## dissociation of adsorbed SiCl2I2 into adsorbed SiClI2 and Cl on the Si/Ti-terminated Ti5Si3(0001) surface
RPBE//rev-vdW-DF2 results
remark: the program warned about an electronic state; it probably has a faster way to split; only an estimate, as no saddle converged; a reactant or product has no intact minimum
transition-state level on the energy profile, with the gas-phase reactant as zero: -1.27 eV